First-principles data

crystal; symmetry; functional; result; measured
Li3BiBr6; C2, monoclinic; r²SCAN+rVV10; "energy above hull 5 meV/atom; cohesive energy 2.99 eV/atom; density 4.50 g/cm³; formation energy with spin-orbit coupling -1.322 eV/atom"; -
trimanganese tetraoxide (Mn3O4); I41/a, tetragonal; r²SCAN+U; "energy above hull 13 meV/atom; density 4.85 g/cm³"; Mn3O4 (tetragonal, I41/amd): density = 4.84 g/cm³ (298 K)